First-principles data

When the gas-phase dissociation Co(O2CH)⁻ (rearranged) → Co⁻ + O2CH is calculated with ωB97M-V//ωB97X-D3(BJ) (remark: not checked against measurements), the ΔE_diss(0 K) is 4.40 eV.